Crystal	System	Functional	Remark	Result
uncovered (10-10) surface of hexagonal wurtzite-type ZnO	ordered monolayer of the alcohol C12H26O (R-OH → RO* + H*, R = dodecyl, H* on a surface anion), 4.47 molecules per nm², 3 per cell	BEEF-vdW on rev-vdW-DF2 geometries	this kind of calculation missed its lab check; such changes were mostly too negative; protons moved, so the layer isn't quite the equation's product	ΔΦ (vacuum level shift, no band bending) -0.87 eV
bare monoclinic ZrO2(-111)	ordered monolayer of the carboxylic acid C13H10O2 (R-COOH → RCOO* + H*, R = biphenyl-4-yl, H* on a surface anion), 2.25 molecules per nm², 1 per cell	BEEF-vdW on rev-vdW-DF2 geometries	this kind of calculation missed its lab check; such changes were mostly too negative	ΔΦ (vacuum level shift, no band bending) -1.04 eV
pristine Pd(111)	ordered monolayer of the phosphonic acid C6H7O3P (R-PO(OH)2 → RPO3H* + ½ H2, R = phenyl), 4.36 molecules per nm², 2 per cell	BEEF-vdW on rev-vdW-DF2 geometries	this kind of calculation missed its lab check; r2SCAN+rVV10's magnetism here may be an artefact; such changes were mostly too negative; without spin, though the layer may be magnetic	work function change upon coating -1.57 eV
pristine Ag(111)	ordered monolayer of the phosphonic acid C12H24F3O3P (R-PO(OH)2 → RPO3H* + ½ H2, R = 12,12,12-trifluorododecyl), 3.97 molecules per nm², 2 per cell	optB88-vdW on rev-vdW-DF2 geometries	this kind of calculation missed its lab check; such changes were mostly too negative; noisy by about 0.05 eV	work function change upon coating 0.66 eV
bare Au(111)	ordered monolayer of the phosphonic acid C11H26NO3P (R-PO(OH)2 → RPO3H* + ½ H2, R = 11-aminoundecyl), 3.43 molecules per nm², 1 per cell	rev-vdW-DF2	this kind of calculation missed its lab check; such changes were mostly too negative; without the herringbone reconstruction	work function change upon coating -1.18 eV
pristine Ni(111)	ordered monolayer of the thiol C11H24OS (R-SH → RS* + ½ H2, R = 11-hydroxyundecyl), 5.5 molecules per nm², 2 per cell	BEEF-vdW on rev-vdW-DF2 geometries	this kind of calculation missed its lab check; such changes were mostly too negative	work function change upon coating -1.79 eV
bare tetragonal SrTiO3(001), TiO2-ended	ordered monolayer of the phosphonic acid C8H19O3P (R-PO(OH)2 → RPO3H* + H*, R = octyl, H* on a surface anion), 3.3 molecules per nm², 1 per cell	BEEF-vdW on rev-vdW-DF2 geometries	this kind of calculation missed its lab check; such changes were mostly too negative	ΔΦ (vacuum level shift, no band bending) -0.85 eV
bare rutile TiO2(110)	ordered monolayer of the alcohol C4H10O (R-OH → RO* + H*, R = butyl, H* on a surface anion), 5.23 molecules per nm², 2 per cell	rev-vdW-DF2	this kind of calculation missed its lab check; sensitive to the slab's thickness; such changes were mostly too negative; not every molecule is bonded to the surface; protons moved, so the layer isn't quite the equation's product	ΔΦ (vacuum level shift, no band bending) -1.82 eV
clean AlN(10-10)	ordered monolayer of the thiol C11H24OS (R-SH → RS* + H*, R = 11-hydroxyundecyl, H* on a surface anion), 4.32 molecules per nm², 2 per cell	rev-vdW-DF2	this kind of calculation missed its lab check; such changes were mostly too negative	ΔΦ (vacuum level shift, no band bending) -0.38 eV
bare Mo(110)	ordered monolayer of C6H6O (R-OH → RO* + ½ H2, R = phenyl), 4.09 molecules per nm², 2 per cell	r²SCAN+rVV10 on rev-vdW-DF2 geometries	this kind of calculation missed its lab check; such changes were mostly too negative; a ring has leant over, and binds through its carbons	work function change upon coating -1.20 eV
bare monoclinic HfO2(001)	ordered monolayer of the carboxylic acid C12H24O3 (R-COOH → RCOO* + H*, R = 11-hydroxyundecyl, H* on a surface anion), 2.53 molecules per nm², 2 per cell	BEEF-vdW on rev-vdW-DF2 geometries	this kind of calculation missed its lab check; such changes were mostly too negative; the surface may rebuild to a lower form; includes a rearrangement of the surface	ΔΦ (vacuum level shift, no band bending) -1.65 eV
bare Rh(111)	ordered monolayer of the carboxylic acid C12H25NO2 (R-COOH → RCOO* + ½ H2, R = 11-aminoundecyl), 4.6 molecules per nm², 2 per cell	r²SCAN+rVV10 on rev-vdW-DF2 geometries	this kind of calculation missed its lab check; such changes were mostly too negative	work function change upon coating -2.27 eV